Computed values

TiO2 in the rutile structure with Ti partially replaced by Nd and Ta (1 and 1, respectively, in 8 formula units), most stable of the configurations tested, unstressed P1 structure, axes as in ideal rutile with a ≤ b / DFT-LDA (remark: not checked against measurements; functionals give different forms of the rutile cell) / lattice constant a 4.642 Å / lattice constant b 4.692 Å / lattice constant c 3.034 Å / volume per formula unit 33.02 Å³ / largest deviation of a cell angle from 90° 1.9 degrees